Simulation summary

crystal & symmetry & system & observed & method & remark & result \\
\hline
orthorhombic Sc$_{2}$Au & No. 62 & (201) slab & - & LDA & - & work function 3.64 eV \\
orthorhombic BeB$_{2}$ (beryllium diboride) & No. 63 & - & BeB2 (phase not stated): formation enthalpy -15.5 kcal/mol (298 K) & r2SCAN+rVV10 & - & formation energy -0.11 eV per atom \\
hexagonal tantalum diboride & - & (11$\bar{2}$2) slab & - & LDA & - & surface energy 2.25 J/m² \\
Si31Bi & I-43m & - & - & r2SCAN & - & bulk modulus 93 GPa \\
cubic LiNi$_{2}$Si & No. 225 & (110) slab, NSP calculation & - & r2SCAN & - & surface energy 1.41 J/m² \\
cubic Zn$_{16}$PoS$_{15}$ & No. 217 & (211) slab & - & r2SCAN & may be polar & surface energy 0.83 J/m² \\
tetragonal LaMg$_{2}$Ge$_{2}$ & No. 123 & - & - & r2SCAN & - & formation energy -0.63 eV per atom \\
cubic RuSi$_{31}$ & No. 217 & (411) slab & - & r2SCAN & - & surface energy 1.52 J/m² \\
Ta2OsB2 & P4/mnc & - & - & r2SCAN+rVV10 & - & volume 11.8 Å³ per atom \\
tetragonal CaIr$_{2}$Si$_{2}$ & No. 139 & - & - & r2SCAN+rVV10 & - & density 9.66 g/cm³; energy above competing phases -118 meV/atom; cohesive energy 6.41 eV/atom; states at Fermi level 0.26 per eV per atom \\
D022 TaNi$_{3}$ & - & (112) slab, NSP calculation & - & r2SCAN+rVV10 & - & surface energy 2.90 J/m² \\
monoclinic Na$_{7}$Lu$_{8}$AuS$_{16}$ & No. 8 & NSP calculation & - & HSE06 & - & calculated band gap 2.82 eV \\
orthorhombic SrRhSn$_{2}$ & No. 63 & - & - & r2SCAN+rVV10 & - & density 7.40 g/cm³; cohesive energy 4.39 eV/atom; states at Fermi level 0.426 per eV per atom \\
orthorhombic LaOs$_{2}$B$_{2}$ & No. 70 & (110) slab & - & r2SCAN+rVV10 & - & surface energy 2.12 J/m² \\
Ba2AuO2I & R-3m & (10-17) surface & - & r2SCAN+rVV10 & - & surface energy 0.50 J/m² \\
cubic Mg$_{26}$MnO$_{27}$ & No. 225 & - & - & r2SCAN & the magnetic order is undecided & net magnetic moment 0.09 μB per atom \\
AgMg26O27 & I4/mmm & - & - & r2SCAN & - & density 3.84 g/cm³; energy above competing phases 26 meV/atom; cohesive energy 5.15 eV/atom \\
tetragonal LaMg$_{2}$Si$_{2}$ & No. 123 & (111) slab & - & RPBE & - & adsorption energy of O by RPBE -1.76 eV \\
rhombohedral KTlO$_{2}$ & No. 166 & - & - & r2SCAN & - & net magnetic moment 0.00 μB per atom \\
orthorhombic CaRhSn$_{2}$ & No. 63 & - & - & r2SCAN+rVV10 & - & calculated band gap 0.00 eV \\
hexagonal gallium nitride & - & - & band gap 3.5 eV (hexagonal, 0 K), band gap 3.5 eV (2H, 2 K, gap at Gamma), density 6.1 g/cm³ (hexagonal, 293 K) & r2SCANh & - & calculated least direct gap 3.13 eV; calculated band gap with spin-orbit coupling 3.12 eV; density 6.16 g/cm³; energy above competing phases -668 meV/atom \\
cubic LiPtIn$_{2}$ & No. 225 & - & - & r2SCAN & - & net magnetic moment 0.00 μB per atom \\
tetragonal YMg$_{2}$Ge$_{2}$ & No. 123 & - & - & r2SCAN & - & density 4.49 g/cm³; cohesive energy 3.57 eV/atom; states at Fermi level 0.314 per eV per atom \\
cubic AlSi$_{31}$ & No. 217 & - & - & r2SCAN & - & shear modulus 56 GPa; Young's modulus 140 GPa \\
cubic Zn$_{16}$AsS$_{15}$ & No. 217 & - & - & HSE06 & - & formation energy -0.87 eV per atom \\
tetragonal Y$_{2}$SbTe & No. 123 & - & - & r2SCAN+rVV10 & - & formation energy -1.52 eV per atom \\
tetragonal La$_{2}$SbSe & No. 123 & - & - & r2SCAN+rVV10 & - & density 6.29 g/cm³; energy above competing phases 18 meV/atom; cohesive energy 5.38 eV/atom; states at Fermi level 0.41 per eV per atom \\
BaCa15S16 & Im-3m & - & - & r2SCAN & - & density 2.73 g/cm³; energy above competing phases 22 meV/atom; cohesive energy 4.95 eV/atom \\
Y2Ir2Ga & Immm & - & - & r2SCAN & - & formation energy -0.94 eV per atom \\
β-MoB2 & R-3m & - & - & r2SCAN+rVV10 & - & net magnetic moment 0.00 μB per atom \\
LaRhIn2 & Cmcm & (010) surface & - & r2SCAN+rVV10 & - & work function 3.18 eV \\
CuAl2-type dimolybdenum boride & - & (101) slab & - & r2SCAN+rVV10 & - & work function 4.13 eV \\